First-principles data

At the DFT (r2SCAN) level, Cd7S4Se3 [R3m] shows a computed smallest direct gap of 1.081 eV.